Computed values

Within r²SCAN, Au2Th (P6/mmm) (at 1.5 gigapascals) is found to have a density of states within about 0.2 eV of the Fermi level of 0.556 states/eV per atom and a mean Fermi velocity of 5.233 10⁵ m/s.
Within GGA-PBE, PbZn (Pm-3m) is found to have a volume of 24.5 Å³/atom.
Within EAM (force field), FePd (Pm-3m) (remark: not the ground state) is found to have a bulk modulus of 170 GPa.
GaIn2P3 (Imm2) (uniaxial strain ε = +0.75% along [100]) was studied in MACE-MPA-0 (machine-learned potential), where its energy relative to the unstrained cell equals 0.362 meV/atom and its uniaxial stress, positive in tension equals 0.622 GPa.
Within r²SCAN, BaCdMgTeO6 (F-43m) is found to have a volume of 12.6 Å³/atom.
Mn2SbP2 (P63/mmc) was studied in vdW-DF2, where its density of states within about 0.2 eV of the Fermi level equals 0.554 states/eV per atom, its spin polarisation near the Fermi level equals -29.87 % and its largest spin moment on one atom equals 2.193 μB.
wurtzite InAs (P63mc) was studied in r²SCAN, where its bulk modulus equals 59 GPa. In experiments on InAs (zincblende, F-43m), the bulk modulus is 60 GPa.
Within PET-OMat-S (machine-learned potential), Ni2Co4MoTa (Amm2) (under biaxial strain of +1.6% in the (010) plane, other dimensions fixed) is found to have an energy relative to the unstrained cell of 9.595 meV/atom and a mean in-plane stress, positive in tension of 7.789 GPa.